[DFT (PBEsol)] hcp Pd [No. 194]: calculated bandgap energy = 0.0 eV; vs observed: Pd (phase not stated): band gap 0 eV (a metal, no gap)
[PET-OMat-S (machine-learned potential)] TaTiCo4Al2 [P4/mmm], 1 + 1 superlattice: B_0 = 176 GPa
[PET-MAD-S 1.6 (machine-learned potential)] CsSnICl2 [P4/mmm]: B_0 = 21 GPa
[PET-OMat-S+D3(BJ) (machine-learned potential)] Ga₂AsP [No. 115], 2:2 superlattice: average volume per atom = 22 A^3/atom
[rev-vdW-DF2] CoTe2, sheet: calculated bandgap energy = 0.0 eV
[DFT (r2SCAN)] AlInGa₂Sb₄ [No. 17], 2:2 superlattice: E_f = 0.1 eV per atom
[DFT (PBE)] MgZnCd2Se4 [Pm], 1 + 1 superlattice: E_f = -0.8 eV per atom
[DFT-LDA] GeBi₂Te₄, free-standing 2D crystal, 2L, θ = 180°, Te atop Bi (remark: doubtful: the smearing may have much effect on the result): E_vac − E_VBM = 4.4 eV
[DFT (PBE)] Y₂PtAuZn₂ [No. 99], 2:2 superlattice (remark: doubtful: the k-mesh, or the interpolation on it, may be too coarse): average DOS within approximately ±0.4 eV of the Fermi level = 0.427 states/eV per atom
[DFT (PBEsol)] ZnSiN₂ [No. 156]: average volume per atom = 10 A^3/atom
[PET-OMAD-S (machine-learned potential)] ZrSnS₃Te [No. 1], 1:1 superlattice: average volume per atom = 30 A^3/atom
[PBEsol+D3(BJ)] Sb₂SSeTe, free-standing 2D crystal, 2L, parallel, top-layer Te over bottom-layer Se (remark: doubtful): EA = 5.5 eV